Computed values

Q: What does r2SCAN+rVV10 give for Y3SnBr5 (space group C2/m)?
A: The first-step mass loss due to Br release is 6.8 %.